Q: What does optB88-vdW//rev-vdW-DF2 give for the CC(O)CO adsorbate on Ir(100) (remark: the same calculation in rev-vdW-DF2 missed its lab check)?
A: The formation energy w.r.t. CH4(g) + H2O(g) + H2(g) is 4.40 eV.

Q: What does optB88-vdW//rev-vdW-DF2 give for c-C(CHC)CHCHCHCH on RuAl(110) with mixed Al/Ru termination (remark: the same calculation in rev-vdW-DF2 missed its lab check)?
A: The formation energy relative to CH4(g) and H2(g) is 6.82 eV.